First-principles data

With TM, we obtain for a neutral La monovacancy (V_La) in Au4 Ga1 La2 Si3 [P-4m2] (30-atom supercell) a density of states within about 0.4 eV of the Fermi level of 0.411 states/eV per atom. Calculations on a neutral Mo monovacancy (v_Mo) in Mo2 Rh1 V3 [P4/mmm] (24-atom supercell) with GGA-PBEsol yield a density of states within about 0.4 eV of the Fermi level of 1.007 states/eV per atom. With r2SCAN meta-GGA, we obtain for Zn at the In position (Zn_In) in Co1 Cu1 In1 [Cmcm] (substituted fraction x = 1/8) a density of states within about 0.4 eV of the Fermi level of 0.530 states/eV per atom, a net spin moment of the cell of 0.054 μB and a largest spin moment on one atom of 1.767 μB. Calculations on Eu substituting for Ba in BaFeNiP2 [Imm2] (1 in 6) with HSE06 hybrid DFT yield a density of states within about 0.4 eV of the Fermi level of 0.356 states/eV per atom, a spin polarisation near the Fermi level of 2.03 %, a net spin moment of the cell of 5.902 μB and a largest spin moment on one atom of 6.948 μB. With HSE06 hybrid DFT, we obtain for Ca at the Sr position (Ca_Sr) in Al3 Sn1 Sr2 [R-3m] (substituted fraction x = 1/8) a density of states within about 0.4 eV of the Fermi level of 0.329 states/eV per atom. With HSE06 hybrid DFT, we obtain for a neutral S interstitial in Sc5PS4 [Immm] (30-atom cell) a density of states within about 0.4 eV of the Fermi level of 0.348 states/eV per atom. Calculations on Co1 Pd1 Pt1 V1 [I-4m2] with optB88-vdW (remark: doubtful) yield a density of states within about 0.4 eV of the Fermi level of 1.084 states/eV per atom, a spin polarisation near the Fermi level of -42.24 % and a largest spin moment on one atom of 1.153 μB. With r2SCAN meta-GGA, we obtain for a neutral Cu vacancy in CaScCu2Ga2 [P-3m1] (36-atom cell) a density of states within about 0.4 eV of the Fermi level of 0.489 states/eV per atom. With GGA-PBEsol, we obtain for a neutral Fe-on-B antisite (Fe_B) (site 1 of 2) in B2 Fe2 O5 [P-1] (36-atom supercell) a density of states within about 0.4 eV of the Fermi level of 0.346 states/eV per atom, a spin polarisation near the Fermi level of -81.89 %, a net spin moment of the cell of 37 μB and a largest spin moment on one atom of 3.578 μB. Calculations on a neutral Pd-on-Ni antisite (Pd_Ni) (6-fold site) in Ni5 Pd1 Se8 [I-4m2] (28-atom supercell) with r2SCAN meta-GGA yield a density of states within about 0.4 eV of the Fermi level of 0.564 states/eV per atom. Calculations on a neutral Al-on-Si antisite (Al_Si) in Al3 Ca4 Si1 [Pmm2] (32-atom supercell) with r2SCAN+D3(BJ) yield a density of states within about 0.4 eV of the Fermi level of 0.569 states/eV per atom. With BEEF-vdW, we obtain for Mn at the Cu position (Mn_Cu) in Au1 Cu3 [P63/mmc] (substituted fraction x = 1/18) (remark: doubtful) a density of states within about 0.4 eV of the Fermi level of 0.346 states/eV per atom. Calculations on Pd3Au2Cu3 [Pmmm] with HSE06 hybrid DFT yield a density of states within about 0.4 eV of the Fermi level of 0.297 states/eV per atom. With SOGGA, we obtain for Cu at the Mn position (Cu_Mn) in B4 Mn1 Ta1 [P6/mmm] (substituted fraction x = 1/8) a density of states within about 0.4 eV of the Fermi level of 0.283 states/eV per atom, a spin polarisation near the Fermi level of -5.46 %, a net spin moment of the cell of 3.545 μB and a largest spin moment on one atom of 2.061 μB. Calculations on Fe at the Cu position (Fe_Cu) in Cu4 La1 Sc1 [Cmmm] (substituted fraction x = 1/16) with GGA-PBEsol yield a density of states within about 0.4 eV of the Fermi level of 0.760 states/eV per atom, a spin polarisation near the Fermi level of -12.97 %, a net spin moment of the cell of 1.047 μB and a largest spin moment on one atom of 1.604 μB. With GGA-PBEsol, we obtain for a neutral Al monovacancy (V_Al) (site 4 of 5) in Al7 Si1 Sr2 [P-4m2] (40-atom supercell) a density of states within about 0.4 eV of the Fermi level of 0.322 states/eV per atom. With HSE06 hybrid DFT, we obtain for a neutral Al-on-P antisite in Ga4AlN4P [Imm2] (50-atom cell) a density of states within about 0.4 eV of the Fermi level of 0.059 states/eV per atom. With r2SCAN+D3(BJ)-ATM, we obtain for a neutral As vacancy (6-fold site) in CaRh6As4 [P-6m2] (33-atom cell) a density of states within about 0.4 eV of the Fermi level of 0.452 states/eV per atom. Calculations on a neutral N monovacancy (V_N) in C2 N2 Ta1 Zr3 [R-3m] (32-atom supercell) with DFT-LDA yield a density of states within about 0.4 eV of the Fermi level of 0.298 states/eV per atom. Calculations on half-Heusler ZrRuSb with AM05 yield a density of states within about 0.4 eV of the Fermi level of 1.123 states/eV per atom. With HSE06 hybrid DFT, we obtain for Cd at the vanadium position (Cd_V) in Cu3Au-type VIr3 (substituted fraction x = 1/8) a density of states within about 0.4 eV of the Fermi level of 0.396 states/eV per atom. With r2SCAN+rVV10, we obtain for Au at the Ir position (Au_Ir) in Ir1 Ni1 V6 [Pm-3] (substituted fraction x = 1/4) a density of states within about 0.4 eV of the Fermi level of 1.044 states/eV per atom. With r2SCAN meta-GGA, we obtain for Li at the Au position (Li_Au) in Au1 Co1 Ir2 La6 [R3] (substituted fraction x = 1/4) a density of states within about 0.4 eV of the Fermi level of 0.785 states/eV per atom. Calculations on Co4 Ir1 Zr1 [F-43m] with GGA-PBEsol yield a density of states within about 0.4 eV of the Fermi level of 1.281 states/eV per atom, a spin polarisation near the Fermi level of -56.71 % and a largest spin moment on one atom of 1.495 μB. With GGA-PBEsol, we obtain for a neutral Al vacancy (site 3 of 4) in Al4N3P [P3m1] (32-atom cell) a density of states within about 0.4 eV of the Fermi level of 0.182 states/eV per atom. Calculations on Pd2Bi2TeSe [P21] with optB88-vdW yield a density of states within about 0.4 eV of the Fermi level of 0.436 states/eV per atom and an energy of mixing from PdBiSe and PdBiTe in the P213 structure of 9.698 meV/atom. Calculations on Fe1 Mo1 O4 [F-43m] with rMS-RPBEl yield a density of states within about 0.4 eV of the Fermi level of 0.351 states/eV per atom, a spin polarisation near the Fermi level of -100 % and a largest spin moment on one atom of 3.589 μB. With SOGGA11, we obtain for a neutral Pt monovacancy (V_Pt) (4-fold site) in Ge2 La3 Pt4 Si2 [Immm] (33-atom supercell) a density of states within about 0.4 eV of the Fermi level of 0.625 states/eV per atom. With DFT-LDA, we obtain for Ca1 S2 Y1 [C2/m] a density of states within about 0.4 eV of the Fermi level of 0.351 states/eV per atom. Calculations on Br at the Te position (Br_Te) (next to 3 Ta) in Hf1 S2 Ta1 Te2 [P3m1] (Br doping level: 25%) with r2SCAN meta-GGA yield a density of states within about 0.4 eV of the Fermi level of 0.436 states/eV per atom. Calculations on As at the P position (As_P) in Ba1 P1 Pt2 [I41/amd] (substituted fraction x = 1/8) with r2SCAN meta-GGA yield a density of states within about 0.4 eV of the Fermi level of 0.341 states/eV per atom. With BEEF-vdW, we obtain for Co at the Rh position (Co_Rh) in Ca1 Ge4 Rh4 Y1 [Cmmm] (substituted fraction x = 1/12) a density of states within about 0.4 eV of the Fermi level of 0.501 states/eV per atom.